Calculated properties

According to r²SCAN+rVV10, the (100) surface of rock-salt CaO (space group Fm-3m) has a surface energy of 0.94 J/m2. As measured, CaO (Fm-3m) has a mean surface energy of 1.31 J/m² (296 K, total surface energy, heat of solution).

At the RPBE level, Sc16Ge11Te (space group P-4) (compare: mixture) shows a band gap in RPBE of 0.00 eV.

At the r²SCAN+rVV10 level, tetragonal Ga₂Te₃ (space group P4₂/n, No. 86) shows a net moment of 0.00 μB/atom.

According to r2SCAN meta-GGA, monoclinic Cu₂CdSiS₄ (space group Pc, No. 7) has a density of 4.29 g/cm³, an energy above competing phases of 12 meV/atom and a cohesive energy of 3.80 eV/atom. When Cu2CdSiS4 (orthorhombic, Pmn21) is measured, the density is 4.27 g/cm³ (X-ray density).

According to r²SCAN+rVV10, a neutral vacancy on the selenium sublattice (V_Se) in orthorhombic Sr₄SnTeSe (space group I2₁2₁2₁, No. 24) (Se-rich) has a defect formation energy of 4.88 eV.

At the r²SCAN+rVV10 level, tetragonal La₂Se₃ (space group I4̄2d, No. 122) shows an energy of formation of -2.35 eV/atom. In the lab, La2Se3 (I-43d) shows a formation enthalpy of -223 kcal/mol (298 K).

According to r2SCAN meta-GGA, hexagonal SrCdSn (space group P6̄2m, No. 189) has a net moment of 0.00 μB/atom.

At the r²SCANh level, orthorhombic OsW₂₃N₄₈ (space group C222, No. 21) shows an energy of formation of -0.19 eV/atom.

According to HSE06+D3, monoclinic (NO₂)₈(PBrF₅)(PF₆)₇ (space group Cm, No. 8) (spin polarization neglected) has a density of 2.52 g/cm³.

At the r²SCAN+rVV10 level, tetragonal Cs₂(N₃)Br(102) (space group I4/mmm, No. 139) shows a surface energy of 0.28 J/m2.

According to r²SCAN+rVV10, Mg2RhGa (space group P63/mmc) has a shear modulus of 37 GPa and a Young's modulus of 99 GPa.

At the derived from HSE06, and from the study of a defect (r²SCAN, against HSE06's band edges) level, hydrogen at an interstitial site (Hᵢ) in gurimite (Ba₃V₂O₈) shows a formation energy of H⁺ at hydrogen's donor level of 1.81 eV.

According to r²SCAN+rVV10, monoclinic Na₂(NH₃)₂Te(001) (space group C2/m, No. 12) has a semilocal ionisation energy of 3.35 eV and a semilocal electron affinity of 1.04 eV.

According to evGW0 from r²SCAN, trigonal Cd₃TeSe₂ (space group P3m1, No. 156) has a least direct gap by evGW0 of 1.28 eV.

According to r²SCAN+rVV10, orthorhombic GeS₂(010) (space group Ibam, No. 72) has a surface energy of 0.13 J/m2.

At the r2SCAN meta-GGA level, tetragonal SrCa₃Lu₈O₁₆(110) (space group P4̄m2, No. 115) shows an ionization energy of 4.78 eV.